Cd2HgTe3 (space group P3m1, No. 156), neutral H at an interstitial site (H_i), 36-site supercell
functional: r2SCAN
largest shift of a host atom: 0.544 Å

Gd5Sb3 (space group P6_3/mcm, No. 193), neutral native Sb interstitial (Sb_i), 32-site supercell
functional: PBEsol
largest shift of a host atom: 0.177 Å

Ti5In2Sb (space group I4/mmm), neutral Sb interstitial, 32-atom cell
functional: r2SCAN
largest shift of a host atom: 0.875 Å

HfZrO4 (space group I41/a), neutral O vacancy, 24-atom cell
functional: r2SCAN
largest shift of a host atom: 0.243 Å

Y4AsSe3 (space group Pm-3m, No. 221), neutral native As interstitial (As_i), 32-site supercell
functional: r2SCAN
largest shift of a host atom: 2.441 Å

CaScIn6 (space group P4/mmm, No. 123), neutral native Ca interstitial (Ca_i), 32-site supercell
functional: r2SCAN
largest shift of a host atom: 3.129 Å

RbYTl2Cl6 (space group R3, No. 146), neutral native Y interstitial (Y_i), 30-site supercell
functional: PBEsol
largest shift of a host atom: 2.273 Å

V2Pd2C (space group R-3m, No. 166), neutral B at an interstitial site (B_i), 35-site supercell
functional: r2SCAN
largest shift of a host atom: 0.234 Å

VO (vanadium monoxide) (space group P4/nmm, No. 129), neutral H at an interstitial site (H_i), 32-site supercell
functional: r2SCAN
largest shift of a host atom: 0.526 Å

Cd6SSe2Te3 (space group Pmm2, No. 25), neutral Cu at an interstitial site (Cu_i), 24-site supercell
functional: r2SCAN
largest shift of a host atom: 0.181 Å

Cs2PbF6 (space group P-3m1, No. 164), neutral native Pb interstitial (Pb_i), 27-site supercell
functional: r2SCAN
largest shift of a host atom: 1.540 Å

Hf3TiS4Se4 (space group P-3m1, No. 164), neutral native Hf interstitial (Hf_i), 36-site supercell
functional: r2SCAN+D3(BJ)
largest shift of a host atom: 0.094 Å

Be12Au (space group I4/mmm, No. 139), neutral H at an interstitial site (H_i), 52-site supercell
functional: r2SCAN
largest shift of a host atom: 0.412 Å

K5AuI4 (space group I4/mmm, No. 139), neutral Li at an interstitial site (Li_i), 30-site supercell
functional: r2SCAN
largest shift of a host atom: 0.435 Å

KBiSSe (space group R3m, No. 160), neutral native Se interstitial (Se_i), 28-site supercell
functional: HSE06
largest shift of a host atom: 1.435 Å

HfZrO2Se2 (space group Pmm2, No. 25), neutral H at an interstitial site (H_i), 24-site supercell
functional: PBEsol
largest shift of a host atom: 0.580 Å

Mg2YAg (space group Cmcm, No. 63), neutral B at an interstitial site (B_i), 32-site supercell
functional: r2SCAN
largest shift of a host atom: 0.155 Å

In2Ga3P3S3 (space group Pm, No. 6), neutral native S interstitial (S_i), 33-site supercell
functional: r2SCAN
largest shift of a host atom: 1.346 Å

CaIn2Bi (space group P4/mmm), neutral Ca interstitial, 32-atom cell
functional: r2SCAN
largest shift of a host atom: 0.625 Å

Mg5NiO6 (space group C2/m, No. 12), neutral H at an interstitial site (H_i), 36-site supercell
functional: r2SCAN
largest shift of a host atom: 0.251 Å

RbKSb2S4 (space group C2, No. 5), neutral native S interstitial (S_i), 32-site supercell
functional: PBEsol
largest shift of a host atom: 0.390 Å

TiPtSe3Te (space group P3m1, No. 156), neutral H at an interstitial site (H_i), 24-site supercell
functional: r2SCAN+D3(BJ)
largest shift of a host atom: 0.205 Å

Ga3Al3PAs5 (space group P1, No. 1), neutral native Al interstitial (Al_i), 24-site supercell
functional: r2SCAN
largest shift of a host atom: 2.373 Å

SrPtPoO6 (space group P312, No. 149), neutral O vacancy (V_O), 27-site supercell
functional: r2SCAN
largest shift of a host atom: 0.208 Å

YScCSe (space group R3m, No. 160), neutral Xe at an interstitial site (Xe_i), 64-site supercell
functional: r2SCAN
largest shift of a host atom: 3.241 Å

Ga2NAs (space group Pmc2_1, No. 26), neutral Ga vacancy (V_Ga) (site 2 of 2), 32-site supercell
functional: r2SCAN
largest shift of a host atom: 0.476 Å

Sr4Zn3Ga (space group Pmm2, No. 25), neutral Zn vacancy (V_Zn) (site 1 of 3), 32-site supercell
functional: r2SCAN
largest shift of a host atom: 0.160 Å

Y6AlTe2 (space group P-62m, No. 189), neutral native Te interstitial (Te_i), 27-site supercell
functional: r2SCAN
largest shift of a host atom: 1.182 Å

NbSi3C4 (space group Pm, No. 6), neutral F at an interstitial site (F_i), 32-site supercell
functional: r2SCAN
largest shift of a host atom: 1.435 Å

BeLa3CrS7 (space group P6_3, No. 173), neutral S vacancy (V_S) (site 2 of 3), 24-site supercell
functional: HSE06
remark: not the ground state
largest shift of a host atom: 0.289 Å

InGa5N5As (space group Cm, No. 8), neutral Cu at an interstitial site (Cu_i), 36-site supercell
functional: r2SCAN
largest shift of a host atom: 0.734 Å

VCl3 (vanadium(III) chloride) (space group P-31m, No. 162), neutral Cu at an interstitial site (Cu_i), 24-site supercell
functional: r2SCAN+D3(BJ)
largest shift of a host atom: 0.166 Å